Within LAK on r2SCAN geometries, a Zn atom (neighbours O at 1.87, 1.91, 1.94 and 2.09 Å; nearest metal Zn at 3.07 Å; 3.91 Å from the defect) at interstitial H (charge 0; as H on metal; nearest metals Zn at 1.7 Å, Ga at 2.4 Å, In at 2.7 Å, Zn at 2.8 Å and Ga at 2.9 Å) in amorphous InGaZnO4 (remark: a learned potential made the glass; the structure isn't a minimum in HSE06; this form is never the stable one in HSE06) is found to have a s-orbital spin population in the atom's PAW sphere of -0.001 electrons, a p-electron spin moment of the atom within its PAW sphere of 0.003 electrons and a d contribution to the atomic spin moment inside the PAW sphere of 0.010 electrons.